Computed values

Calculations on Cs adatom on free-standing O-doped 1H-MoTe2 monolayer (one upper-face Te replaced by O) (at the transition state for passing through) with r2SCAN+rVV10 yield a height above the mid-plane of the sheet of -1.53 Å, a Bader charge of Cs of 0.61 e, a Hirshfeld spin population of Cs, N↑ − N↓ of 0.00 Bohr magnetons, a total magnetisation of 1 Bohr magnetons, a nearest-neighbour Cs–O distance of 2.81 Å and a nearest-neighbour Cs–Te distance of 3.02 Å.
Calculations on one Cs atom on a substrate-free GaS single layer with an isolated S vacancy in the uppermost S plane (where it lands from below) with r2SCAN+rVV10 (remark: this method missed its lab check) yield a height above the mid-plane of the sheet of -5.08 Å.
Calculations on Mg adatom on freestanding 1T-PtSe2 (monolayer) with an isolated Pt vacancy (at the transition state for passing through) with r2SCAN+rVV10 yield a height above the mid-plane of the sheet of 2.67 Å, a Bader charge of Mg of 1.39 e, a nearest-neighbour Mg–Se distance of 2.53 Å and a sheet deformation energy of 0.43 eV.
With r2SCAN+rVV10, we obtain for a single Ta atom on a free-standing 1H-MoS2 sheet one layer thick, with one S vacancy on its upper face, stretched 6% biaxially (where it lands from below) (remark: this method missed its lab check) a height above the mid-plane of the sheet of -1.24 Å.
Calculations on one Sr atom on free-standing monolayer 1T-PtS2 with one S vacancy in the upper face (at the transition state for passing through) with r2SCAN+rVV10 yield a height above the mid-plane of the sheet of -0.23 Å, a Bader charge of Sr of 1.44 e, a Hirshfeld spin population of Sr, N↑ − N↓ of 0.00 Bohr magnetons, a total magnetisation of 0.0 Bohr magnetons, a nearest-neighbour Sr–S distance of 2.72 Å and a nearest-neighbour Sr–Pt distance of 2.79 Å.
With r2SCAN+rVV10, we obtain for Cs adatom on freestanding 1T-PtSe2 (monolayer) with an isolated Pt vacancy (where it lands from above) (remark: this method missed its lab check) a height above the mid-plane of the sheet of 4.07 Å.
Calculations on one Nb atom on free-standing monolayer h-BN with a 21.8° tilt boundary of pentagons and heptagons, with N-N bonds (where it lands from above) with r2SCAN+rVV10 (remark: this method missed its lab check) yield a height above the mid-plane of the sheet of 2.37 Å.
With r2SCAN+rVV10, we obtain for a single Cr atom on a free-standing 1H-MoS2 sheet one layer thick, with one S vacancy on its upper face, stretched 6% biaxially (at the transition state for passing through) a height above the mid-plane of the sheet of 0.40 Å, a Bader charge of Cr of 0.90 e, a Hirshfeld spin population of Cr, N↑ − N↓ of 2.54 Bohr magnetons, a total magnetisation of 2 Bohr magnetons, a nearest-neighbour Cr–S distance of 2.28 Å and a nearest-neighbour Cr–Mo distance of 2.44 Å.